Task: estimate the rev-vdW-DF2 result for CH₂CHCCH(ads) on Rh(211) (remark: this method missed its lab check on binding energies).
Answer: harmonic free energy of adsorption at 10 Pa (200 °C) -2.46 eV, harmonic free energy of adsorption at 10 Pa (300 °C) -2.15 eV and harmonic free energy of adsorption at 10 Pa (400 °C) -1.85 eV

Task: estimate the HSE06-D3(BJ)//r2SCAN+rVV10 result for the reaction O-H* + In(NMe2)3 → O-In(NMe2)2* + HNMe2 (first ligand exchange) on hydroxylated wurtzite ZnO(0001) (5.6 bridging OH nm⁻²) (periodic surface cell, 1.08 nm²) (remark: r2SCAN+rVV10 missed its lab check on barriers; the polar slab has an unscreened field).
Answer: activation barrier (from the adsorbed state) 0.47 eV, transition-state energy (relative to the separated reactants) -2.68 eV, reverse barrier (from the adsorbed products) 0.42 eV and overall barrier (largest rise from any state to a later one, desorption included) 0.63 eV

Task: estimate the r2SCAN+rVV10//rev-vdW-DF2 result for dissociation of adsorbed SiHCl₂ into SiCl₂* and H* on Si-terminated TaSi₂(10-12) (remark: not checked against measurements).
Answer: reaction energy (each species adsorbed separately) -0.12 eV

Q: What does ωB97X-D3(BJ) give for the reactant complex of the gas-phase ligand exchange SiH2Cl2 + AlI3 → SiHCl2I + AlHI2 (singlet)?
A: The entropy at 298 K and 1 bar relative to the separated reactants is -154.4 J/(mol K), the Cl-Al distance (additional bond between the two reactants) is 2.44 Å, the Cl-Al Mayer bond order (additional bond between the two reactants) is 0.46 and the total Hirshfeld charge on the first reactant's atoms is 0.20 e.

Q: What does RPBE//rev-vdW-DF2 give for Ti(N(CH3)2)Cp adsorbed on Al-terminated Al3Ti(110) (remark: the same calculation in rev-vdW-DF2 missed its lab check)?
A: The formation energy (against Ti(s), CH4(g), NH3(g) and H2(g)) is 7.12 eV.

Q: What does r²SCAN give for an O atom (bonded to 1 In, 1 Ga and 1 Zn; 3.17 Å from the defect) at interstitial H (charge -1; as H on metal; nearest metals Zn at 1.8 Å, In at 1.9 Å, In at 2.8 Å, Zn at 3.1 Å and Ga at 3.3 Å) in amorphous indium gallium zinc oxide with an atomic ratio of In:Ga:Zn = 3:1:2 (remark: such values missed their lab check; a learned potential made the glass; usually not the lowest form at this charge; the sign means little, as η is near 1)?
A: The quadrupole coupling C_Q of ¹⁷O is -4.78 MHz and the field-gradient asymmetry η is 0.99.

Task: estimate the rev-vdW-DF2 result for single platinum adatom on suspended monolayer NbS₂ (1H polytype) without defects (TS for passing through the sheet).
Answer: distance from the sheet's mid-plane 1.16 Å, Bader charge of Pt -0.20 e, Hirshfeld moment of Pt 0.00 μB, net spin moment 0 μB, shortest Pt-S distance 2.30 Å and shortest Pt-Nb distance 2.58 Å

Task: estimate the rev-vdW-DF2//r2SCAN+rVV10 result for 1-hexene adsorbed on pristine Ru(0001) (simulation cell cross-section 1.01 nm²) (remark: this method missed its lab check on desorption).
Answer: molecular adsorption energy (negative if bound) -1.77 eV

Q: What does HSE06 on r2SCAN geometries give for an O atom (bonded to 2 In, 1 Ga and 1 Zn; 3.09 Å from the defect) at an O vacancy holding one H (charge -1; as H on metal; the missing O was bonded to 2 In and 1 Ga; nearest metals In at 1.6 Å, In at 2.0 Å, In at 2.9 Å, In at 3.5 Å and Ga at 3.5 Å) in InGaZnO₄ in a low-density amorphous state at 5.24 g/cm³ (remark: such values missed their lab check; a learned potential made the glass; metals trap two of the electrons, and in HSE06 such forms are almost never as stable as charge +1)?
A: The quadrupole coupling C_Q of ¹⁷O is 2.00 MHz.

Q: What does r2SCAN+rVV10//rev-vdW-DF2 give for H–acac bond cleavage in adsorbed Hacac to give acac* and H* on the (321) face of Mo (Hacac: acetylacetone (enol), acac: acetylacetonate) (remark: the same calculation in rev-vdW-DF2 missed its lab check)?
A: The activation barrier from the adsorbed reactant is 0.57 eV and the energy of the transition state relative to the gas-phase reactant is -2.76 eV.

Task: estimate the LAK on r2SCAN geometries result for In₂O₃:Si (Ia-3, 6.25% of In sites, [Si] = 1.9×10²¹ cm⁻³) (uncharged dopants in a regular array, each next to 6 oxygen atoms, r2SCAN lattice as before doping, point symmetry -3 at the dopant, SOC ignored) (remark: the same calculation in HSE06 missed its lab check; another form is close in energy, and other methods may prefer it).
Answer: Fermi level above the valence band edge 3.423 eV, rise of the absorption edge 1.533 eV, optical effective mass of the electrons 0.478 m_e and unscreened plasma energy 2.35 eV

Task: estimate the ωB97M-V/C-PCM//B3LYP-D4 result for the aqueous cleavage of the Ga-P bond of Ga(OH)2(H2O)-PH2 (a cluster model of GaP) by acid hydrolysis with H3O⁺ (6 further explicit waters, etchant at 1 mol/L, hydrolysis) (remark: this method missed its lab check; in ωB97M-V/SMD it lies below a neighboring minimum, so is no barrier from that side; includes the metal's uptake of water; the metal may hold too few waters).
Answer: Gibbs energy of the second transition state relative to the separated reactants (Ga-P breaks, 25 °C) -20.9 kJ/mol

Q: What does PBEsol + Landauer transport give for the asymmetric Σ3 [1-10] tilt grain boundary with (55-1)/(117) boundary planes in fcc Ir (remark: the same calculation in r2SCAN missed its lab check)?
A: The specific resistance is 0.430 fΩ m², the mean electron reflection probability (incident from the (55-1) grain) is 46.3 %, the mean electron reflection probability (incident from the (117) grain) is 46.9 % and the Landauer conductance per area is 1.082 ×10¹⁵ S/m².

Task: estimate the HSE06+rVV10 on r2SCAN+rVV10 geometries result for single iridium atom on free-standing graphene with a divacancy whose 4 rim carbons each carry one H (remark: the same calculation in r2SCAN+rVV10 missed its lab check; a lower state that displaces an atom of the sheet isn't counted).
Answer: binding energy (at its deepest site, against the free atom, positive if bound) 3.74 eV and energy relative to an adatom on the pristine sheet (at its deepest site) -2.56 eV

Q: What does rev-vdW-DF2//r2SCAN+rVV10 give for the etch step (*N)SiF3 + PF5(g) → *N(PF4) + SiF4(g) (PF5 breaking the last Si-N back bond; once the site has reacted with 2 HF; the site also has a dative bond) on β-Si3N4(0001) with 6.0 NH2 and 6.0 NH per nm² (1.50 nm² cell) (remark: r2SCAN+rVV10 missed its lab check on barriers; a higher saddle may lie on the way; other bonds change too; the by-product is still bonded; the reference surface relaxed to a lower form)?
A: The reverse barrier (from the adsorbed products) is 1.25 eV.

Task: estimate the RPBE//r2SCAN+rVV10 result for the removal of one surface atom as GeF4(g) on Si₀.₅Ge₀.₅(100)-(2×1) with one Cl on each dimer atom, after exchanging 4.9 Cl per nm² for F (1.23 nm^2 surface supercell) (remark: not checked against measurements; a rebuilt layer, which a real surface needn't reach; an upper bound; one random arrangement of the alloy).
Answer: removal energy (at the easiest site found, with any ligands taken from the surface) 5.24 eV